Computed values

According to PBE0-D3(BJ)//ωB97X-D3(BJ), the gas-phase formation of Nb(CH3CH2O)F4 and HF from NbF5 and CH3CH2OH by protonolysis (remark: the same calculation in ωB97M-V missed its lab check on activation energies; the saddle lies below the separated products) has a H(TS) − H(separated reactants) at 298 K on the singlet (S = 0) surface of -7.6 kJ/mol.

According to PW6B95-D3(BJ)//ωB97X-D3(BJ), the gas-phase silylation MoHCp(CO)3 + SiH4 → MoH(SiH3)(CO)3 + CpH (remark: not checked against measurements; the saddle lies below the separated products; a lower saddle may exist) has a H(TS) − H(separated reactants) at 298 K on the singlet (S = 0) surface of 204.2 kJ/mol.

At the r2SCAN-D4//ωB97X-D3(BJ) level, the protonolysis reaction In(CH3)3 + CH3C(O)OH → In(CH3C(O)O)(CH3)2 + CH4 in the gas phase (remark: the same calculation in ωB97M-V missed its lab check on activation energies) shows a H(TS) − H(separated reactants) at 298 K on the singlet (S = 0) surface of -49.8 kJ/mol.

At the PW6B95-D3(BJ)//ωB97X-D3(BJ) level, the gas-phase protolysis Ir(OH)2F4 + H2O → Ir(OH)3F3 + HF (remark: the same calculation in ωB97M-V missed its lab check on activation energies; strong spin-orbit coupling is left out) shows an activation enthalpy ΔH‡ at 298 K (quartet pathway, relative to isolated reactants) of 143.0 kJ/mol.

According to r2SCAN-D4//ωB97X-D3(BJ), the gas-phase protolysis TiCpCl3 + HCl → TiCl4 + CpH (remark: the same calculation in ωB97M-V missed its lab check on activation energies) has a H(TS) − H(separated reactants) at 298 K on the singlet (S = 0) surface of 113.6 kJ/mol.

According to PW6B95-D3(BJ)//ωB97X-D3(BJ), the gas-phase abstraction W((CH3)3CN)2(N(CH3)2)2 + H → W(CH3C(CH2)(CH3)N)((CH3)3CN)(N(CH3)2)2 + H2 (remark: the same calculation in ωB97M-V missed its lab check on activation energies) has a H(TS) − H(separated reactants) at 298 K on the doublet (S = 1/2) surface of 30.5 kJ/mol.

At the r2SCAN-D4//ωB97X-D3(BJ) level, Ti(CH3CH(CH3)O)4 + HCl → Ti(CH3CH(CH3)O)3Cl + CH3CH(CH3)OH (gas phase) (remark: the same calculation in ωB97M-V missed its lab check on activation energies; the saddle lies below the separated products) shows a H(TS) − H(separated reactants) at 298 K on the singlet (S = 0) surface of -42.4 kJ/mol.

According to r2SCAN-D4//ωB97X-D3(BJ), the protonolysis reaction AlF3 + CH3C(O)OH → Al(CH3C(O)O)F2 + HF in the gas phase (remark: the same calculation in ωB97M-V missed its lab check on activation energies; the saddle lies below the separated products) has a H(TS) − H(separated reactants) at 298 K on the singlet (S = 0) surface of -63.7 kJ/mol.

At the ωB97M-V//ωB97X-D3(BJ) level, the gas-phase formation of WO2(OH)2 and HCl from WO2(OH)Cl and H2O by protonolysis (remark: this method missed its lab check on activation energies) shows a H(TS) − H(separated reactants) at 298 K on the singlet (S = 0) surface of 35.9 kJ/mol.

At the PW6B95-D3(BJ)//ωB97X-D3(BJ) level, the gas-phase oxidative addition Rh(EtCp) + HI → RhH(EtCp)I (remark: the same calculation in ωB97M-V missed its lab check on activation energies) shows an activation enthalpy at 298 K relative to the separated reactants on the triplet surface of -67.8 kJ/mol.

At the ωB97M-V//ωB97X-D3(BJ) level, the gas-phase protolysis Cu(dmap)2 + CH3OH → Cu(CH3O)(dmap) + Hdmap (Hdmap: 1-dimethylamino-2-propanol, dmap: 1-dimethylamino-2-propoxide) (remark: this method missed its lab check on activation energies; the saddle lies below the separated products) shows a H(TS) − H(separated reactants) at 298 K on the doublet (S = 1/2) surface of -7.8 kJ/mol.

At the r2SCAN-D4//ωB97X-D3(BJ) level, the gas-phase abstraction Ir(Me-amd)(CO)2 + H → Ir(CH3NC(CH2)NCH3)(CO)2 + H2 (Me-amd: N,N'-dimethylacetamidinate) (remark: the same calculation in ωB97M-V missed its lab check on activation energies) shows a H(TS) − H(separated reactants) at 298 K on the doublet (S = 1/2) surface of -0.3 kJ/mol.

According to PBE0-D3(BJ)//ωB97X-D3(BJ), the gas-phase protolysis ReCl5 + CH3CH(CH3)OH → Re(CH3CH(CH3)O)Cl4 + HCl (remark: the same calculation in ωB97M-V missed its lab check on activation energies; strong spin-orbit coupling is left out) has an activation enthalpy at 298 K relative to the separated reactants on the triplet surface of -9.6 kJ/mol.

According to CCSD(T)//ωB97X-D3(BJ), the gas-phase formation of Sn(CH3CH2O)Cl3 and HCl from SnCl4 and CH3CH2OH by protonolysis (remark: the same calculation in ωB97M-V missed its lab check on activation energies; the saddle lies below the separated products; its basis overbinds saddles with such heavy atoms, so the barrier is probably too low) has a H(TS) − H(separated reactants) at 298 K on the singlet (S = 0) surface of 39.0 kJ/mol.

At the CCSD(T)//ωB97X-D3(BJ) level, the gas-phase protolysis BBr3 + (CH3)2NNH2 → BBr2NHN(CH3)2 + HBr (remark: the same calculation in ωB97M-V missed its lab check on activation energies; its basis overbinds saddles with such heavy atoms, so the barrier is probably too low) shows a H(TS) − H(separated reactants) at 298 K on the singlet (S = 0) surface of -7.7 kJ/mol.

According to PBE0-D3(BJ)//ωB97X-D3(BJ), the gas-phase oxidative addition Rh(hfac)(CO)2 + SiH2Cl2 → RhH(SiHCl2)(hfac)(CO)2 (hfac: hexafluoroacetylacetonate) (remark: the same calculation in ωB97M-V missed its lab check on activation energies) has a H(TS) − H(separated reactants) at 298 K on the singlet (S = 0) surface of 42.9 kJ/mol.